We ran TM on the (010) face of Cd<sub>3</sub>S<sub>2</sub>Se (space group #9) (10.9 Å thick film) and found that its computed electronic band gap is 1.48 eV.